First-principles data

| Compound | Space group | Case | Theory | Remark | Result |
|---|---|---|---|---|---|
| Ga₂ZnO₄ | Imma | - | r2SCAN+D4 | - | electron effective mass m* 0.25 m0 |
| Ca₄TeSeF₄ | Cmmm | - | optPBE-vdW | - | wavenumber of the lowest-lying optical phonon at the Brillouin zone centre (negative if imaginary) 76.18 cm⁻¹ |
| TiHfN₂S | I4mm | under biaxial strain of -1% in the (001) plane | PET-OMAD-S (machine-learned potential) | without LO-TO splitting | highest phonon wavenumber at q = 0 (without LO–TO splitting) 675 cm⁻¹ |
| CsHO | Cmc2₁ | - | r2SCAN+D3(BJ) | - | total (electronic + ionic) dielectric constant 11.0 |
| Ta2CrIr | P4/mmm | - | PBEsol | - | DOS near E_F (about ±0.2 eV) 0.687 states/eV per atom; mean Fermi speed 3.877 10⁵ m/s |
| InAu2AsSe4 | P1 | - | r²SCAN | - | transverse elastic wave velocity in the polycrystal 1.057 km s⁻¹; θ_D^el 114.9 K |
| Sn₇Ge₆PbSi₂ | Pm | - | SevenNet-l3i5 (machine-learned potential) | - | transverse elastic wave velocity in the polycrystal 1.670 km s⁻¹; θ_D^el 181.8 K |
| Zr₄C₃O | Pm3̄m | - | HISS+SOC | - | cell volume per atom 12.5 Å^3/atom |
| ordered Cd₀.₇₅Hg₀.₂₅S | R3m | - | r²SCAN | - | cell volume per atom 25.5 Å^3/atom |
| SrAg3Al2 | P6/mmm | - | PBEsol | doubtful | DOS near E_F (about ±0.4 eV) 0.438 states/eV per atom |
| ordered Zn₀.₆Hg₀.₄Te | R3m | - | SCAN0 | - | computed E_g 1.59 eV |
| Ge2CSi5 | I-4 | - | SevenNet-0 (machine-learned potential) | - | maximum zone-centre phonon frequency ω_max of the modelled cell 601.0 cm⁻¹; excess enthalpy over a mechanical mixture of I4̄2m Ge₃Si₅ and I4̄2m C₃Si₅ 103.6 meV atom⁻¹ |